{"formula": "PdNi3B2", "sg": "Fmm2", "case": "neutral Pd-on-Ni antisite (site 2 of 2), 36-atom cell, from the pure elements", "xc": "r2SCAN+rVV10", "defect formation energy [eV]": 0.68}
{"formula": "CaCu6Si2", "sg": "No. 123", "case": "neutral antisite Si on the Cu sublattice (6-fold site), 36-atom cell, from the pure elements", "xc": "SevenNet-0 (machine-learned potential)", "defect formation energy [eV]": -0.01}
{"formula": "IrPt4Pd3", "sg": "No. 139", "xc": "DFT-PBEsol", "density of states within about 0.2 eV of the Fermi level [states/eV per atom]": 1.538, "shear modulus (Hill average) [GPa]": 87.50, "Young's modulus (Hill average) [GPa]": 236.6, "elastic constant C11 [GPa]": 354.2, "elastic constant C12 [GPa]": 226.5, "elastic constant C13 [GPa]": 224.6}
{"formula": "HgMg2SeSTe", "sg": "Cm", "xc": "B3PW91", "remark": "doubtful: it includes the strain energy of another functional's geometry", "energy of mixing from HgMg2Se2Te and HgMg2S2Te in the P3m1 structure [meV/atom]": -1.622}
{"formula": "Cs2RbScF6", "sg": "No. 225", "xc": "DFT (r2SCAN)", "energy of formation [eV per atom]": -3.57}
{"formula": "Ba2SrLu4O9", "sg": "R32", "xc": "SevenNet-l3i5 (machine-learned potential)", "energy of formation [eV per atom]": -3.27}
{"formula": "Ti3B4", "sg": "No. 71", "case": "(010) face, 4.8 Å film", "xc": "DFT (r2SCAN)", "surface energy [J/m²]": 3.80}
{"formula": "Ce2N2Se", "sg": "No. 164", "case": "(10-11) face, 12.1 Å film", "xc": "hybrid DFT (HSE06)", "calculated smallest direct gap [eV]": 1.582}
{"formula": "Mg8Pt2Ni", "sg": "C2/m", "case": "(110) surface, 4.3 Å film", "xc": "WC", "work function [eV]": 2.43}
{"formula": "Co5Ni2Ga", "sg": "No. 38", "case": "neutral antisite Co on the Ni sublattice (site 1 of 2), 32-atom cell", "xc": "WC", "density of states within about 0.4 eV of the Fermi level [states/eV per atom]": 1.073, "spin polarisation near the Fermi level [%]": -58.34, "net spin moment of the cell [μB]": 35.35, "largest spin moment on one atom [μB]": 1.666}
{"formula": "Ba2SrPd", "sg": "Immm", "case": "Cd substituting for Pd, 11.1% Cd", "xc": "DFT-PBEsol", "density of states within about 0.4 eV of the Fermi level [states/eV per atom]": 0.853}
{"formula": "BaCa3Al8", "sg": "No. 156", "case": "Sc-for-Ca substitution (next to 12 Al, 3 Ba and 1 Ca), 1 in 9", "xc": "vdW-DF-cx", "density of states within about 0.4 eV of the Fermi level [states/eV per atom]": 0.516}